Formula, System, Method, Remark, Result
wurtzite ZnO(0001) carrying 5.6 bridging OH groups per nm², "etch step *Zn + *OH + HF(g) + H2O(g) → *Zn-F + H2O(g) + H2O(g) (HF turning OH into H2O, with H2O as the proton's relay), lateral cell size: 1.08 nm²", rev-vdW-DF2//r2SCAN+rVV10, not checked against measurements; a higher saddle may lie on the way; other bonds change too; the polar slab has an unscreened field; the saddle covers only a later part of the step, activation barrier (from the start of the path) 0.33 eV; transition-state energy (relative to the separated reactants) -2.19 eV
surface step Ni(CH2CHCH2)* + O* → Ni* + CH2CHCH2O* on a Ni(111) surface, -, harmonic transition-state theory on RPBE//rev-vdW-DF2, "only an estimate, as no saddle converged", "log10 of the forward rate constant in s⁻¹ (200 °C, per site at unit coverages) -8.4; log10 of the forward rate constant in s⁻¹ (300 °C, per site at unit coverages) -4.8; log10 of the forward rate constant in s⁻¹ (400 °C, per site at unit coverages) -2.3; log10 of the backward rate constant in s⁻¹ (300 °C, per site at unit coverages) 7.5"
the product complex of the gas-phase ligand exchange Rh(CH3)Cl2 + Al(CH3)3 → Rh(CH3)2Cl + Al(CH3)2Cl, triplet, ωB97X-D3(BJ), -, Rh-Cl distance (bond that the reaction breaks) 2.44 Å; Rh-Cl Mayer bond order (bond that the reaction breaks) 0.53; Al-C distance (bond that the reaction breaks) 4.91 Å; Al-C Mayer bond order (bond that the reaction breaks) 0.00; Rh-C distance (bond that the reaction forms) 2.01 Å; Rh-C Mayer bond order (bond that the reaction forms) 1.08
amorphous Ga-Zn-O with Ga:Zn = 5:1, "O atom (bonded to 3 Ga; to 2 Ga and 1 Zn without the defect; 2.55 Å from the defect) at interstitial H (charge -1; as H on metal; nearest metals Ga at 1.6 Å, Ga at 2.1 Å, Ga at 2.5 Å, Ga at 3.0 Å and Ga at 3.7 Å)", LAK on r2SCAN geometries, such values missed their lab check; a learned potential made the glass; usually not the lowest form at this charge; includes a lasting rearrangement of the glass, quadrupole coupling C_Q of ¹⁷O 3.29 MHz